DFT results

clean Ru(0001), C atom (bonded to 3 H and C) of intact adsorbed acetylacetone (enol), coverage 0.99 per nm²; PBEsol ΔSCF on r2SCAN+rVV10 geometries (remark: its lab check passed, but had no case like this); C 1s core-electron binding energy (CEBE) from E$_F$ on a scale anchored to one measured line: 284.73 eV